compound & system & functional & remark & stable charge across the gap of 4H-SiC [e] \\
\hline
Si dangling bond (backed by three O) with added NH2 near the interface of SiO2 on the polar faces of 4H-SiC & 4.6 Å into the amorphous SiO2 from interface 1, the Si face, (0001), of 4H-SiC against SiO2 & HISS & one site in one model; shallow levels aren't counted; a lower structure may be missing & 0.00 \\